Simulation summary

compound	symmetry	theory	E_form [eV/atom]
orthorhombic La4MgZn3	Pmmm	r²SCAN	-0.26
rhombohedral MnPaBr6	R-3	r²SCAN+U+rVV10	-1.49
trigonal LaMgIr2Ge2	P-3m1	r²SCAN	-0.70
Y6AlSe3	P21/m	r²SCAN+rVV10	-1.26
tetragonal Fe3Ir	P4/mmm	r²SCAN	-0.16
rhombohedral Ta2Nb5Co6	R-3m	r²SCAN	-0.10
hexagonal Gd3MgAlS7	P63	r²SCAN	-2.02
LaCu2Al	P63/mmc	r²SCAN	-0.34
cubic Nb3Co2Si	Fd-3m	r²SCAN	-0.34
rhombohedral SiAsCl	R3m	r²SCAN+rVV10	-0.65
PrH2Br	R-3m	r²SCAN+rVV10	-1.23
triclinic C10H12S4	P-1	r²SCAN+rVV10	0.00